Calculated properties

Co5Hf4Y (P4/mmm) | MACE-MPA-0 (machine-learned potential) | formation energy per atom: -0.4 eV atom⁻¹